* tetragonal BiClO, freestanding sheet, 1-layer slab: PBE0@PBE calculated smallest direct gap 5.437 eV; vs observed: bulk BiClO (P4/nmm): smallest direct gap 3.5 eV (298 K, optical absorption)
* tetragonal As2O2Sr2Zn3 (#139), (100)-oriented surface, d_slab = 4.1 Å: r²SCAN ionization energy 3.32 eV